formula & symmetry & system & functional & remark & calculated bandgap [eV] \\
\hline
V2CdBr6 & C2/m & 2D form, number of layers: 1 & DFT (LDA) & not the ground state & 0.80 \\